DFT results

Within RPBE ΔSCF on r2SCAN+rVV10 geometries, a surface Co atom (bonded to 9 Co, and to 2 Si of the adsorbate; 0.1 Å above the adsorbate-free surface's top heavy atom) beside reacted Si2H6 (split into H4Si2 (on Co) and 2 × H (on Co)) on bare Co(0001) (coverage 1.19 per nm²) (remark: its lab check passed, but had no case like this; its calibration, in a metal, may not carry over; other products may be lower; about the mean of a spin-split line) is found to have a Co 2p3/2 BE (vs. E_F, one-point calibration to experiment) of 778.31 eV. A surface Co atom (bonded to 7 Si, and to Si of the adsorbate; 0.5 Å below the adsorbate-free surface's top heavy atom) beside reacted SiH3(NMe2) (split into C2H8NSi (on Co and Si) and H (on Co and Si)) on bare CoSi2(111) slab whose topmost trilayer is Si–Co–Si (coverage = 0.91/nm2) was studied in PBEsol ΔSCF on r2SCAN+rVV10 geometries (remark: its lab check passed, but had no case like this; its calibration, in a metal, may not carry over; other products may be lower), where its Co 2p3/2 BE (vs. E_F, one-point calibration to experiment) equals 778.78 eV.